| crystal | space group | functional | formation energy per atom [eV atom⁻¹] |
|---|---|---|---|
| ordered BeS0.5Te0.5 | I-42d, tetragonal | r2SCAN+rVV10 | -0.81 |